DFT results

Ag16Hg7RhSi8O32 (Cmm2) was studied in r2SCAN, where its calculated density equals 7.28 g cm⁻³, its energy above the lowest-energy combination of other phases equals 104 meV atom⁻¹, its cohesion energy equals 4.08 eV per atom and its electronic DOS g(EF) equals 0.12 per eV per atom. Cu₃TaTe₄ (P-43m) was studied in HSE06, where its magnetic moment per atom equals 0.00 μ_B/atom. Within r2SCAN, the (0001) surface of Zr4C2PCl2 (P63/mmc) is found to have a WF of 4.38 eV. The (11-20) surface of InGaTeO6 (P321) was studied in r2SCAN, where its γ_surf equals 1.48 J/m^2. Within HSE06, K₆Ta₄O₁₃ (P4/mmm) is found to have a magnetic moment per atom of 0.00 μ_B/atom. The (001) face of Ta₃Ir₁₂Ge₂ (Amm2) was studied in r2SCAN, where its γ_surf equals 1.77 J/m^2. Within r2SCAN+rVV10, Ca5YWO5NF6 (P1) is found to have a ΔEf of -3.52 eV per atom. Li₂WO₄·H₂O (Pna2₁) was studied in r2SCAN, where its volume equals 12.7 Å3/atom. TiO (R-3) was studied in r2SCAN, where its energy above the lowest-energy combination of other phases equals 83 meV atom⁻¹ and its electronic DOS g(EF) equals 0.46 per eV per atom. Within r2SCAN+U, KV₁₅F₄₈ (P-1) is found to have a volume of 12.8 Å3/atom. Within r2SCAN+rVV10, a Hᵢ center in rock-salt ScBi (Fm-3m) is found to have a H binding energy (one added atom) of -0.90 eV, a change in cell volume induced by one extra hydrogen atom of 1.3 Å^3 and a change in total magnetization of the cell upon insertion of one H atom of 0.00 Bohr magnetons. Within r2SCAN+rVV10, In₂GaAl₁₄Sb₁₇ (Cm) is found to have a shear modulus of 31 GPa and an elastic modulus of 78 GPa.